wurtzite AlN(0001) thin-film capacitor with its top and bottom Al(111) electrodes shorted together, 8 cation planes thick, fcc Al strained to fit the film, abrupt single-domain model, polarized from bottom to top, with one N vacancy in the layer of cation plane 7 from the bottom, one per 58 Å², neutral cell by PBEsol on r2SCAN+rVV10 geometries (remark: not checked against measurements; an electrode reconstructed) -> vacancy formation energy (relative to N2 at 0 K, uncorrected) 4.91 eV
MoSi2(110)/w-AlN(0001)/MoSi2(110) heterostructure under short-circuit boundary conditions, 8 cation planes thick, tetragonal MoSi2 strained to fit the film, abrupt single-domain model, polarized from bottom to top, with one N vacancy in the outermost layer at the bottom interface, one per 75 Å², neutral cell by PBEsol with a finer k-mesh on r2SCAN+rVV10 geometries (remark: not checked against measurements; an electrode reconstructed) -> vacancy formation energy (relative to N2 at 0 K, uncorrected) 3.23 eV